Simulation summary

Compound & Space group & Functional & Volume per atom [Å³ per atom] \\
\hline
Ta3W5 & R32 & MS-B86bl & 16.7 \\